compound, case, functional, remark, minimum In–In distance within the cluster [Å], distance to the nearest surface F atom [Å], Σq_Bader over the cluster atoms [e], total Hirshfeld spin moment of the cluster [μB], energy to detach the cluster from the support with its shape held frozen (positive if bound) [eV]
In_2/F-TiN(111) (full F layer on the next N sites), lowest in energy among the flat-lying isomers, r2SCAN+rVV10, an idealized termination, 3.28, 2.49, 0.76, 1.1, 0.79